the reaction Me-amd* + H2O* → HMe-amd* + OH* on Ru(0001), HMe-amd: N,N'-dimethylacetamidine, Me-amd: N,N'-dimethylacetamidinate | optB88-vdW//rev-vdW-DF2 (remark: not checked against measurements) | reaction energy relative to isolated adsorbed species, without coadsorbate interactions -0.14 eV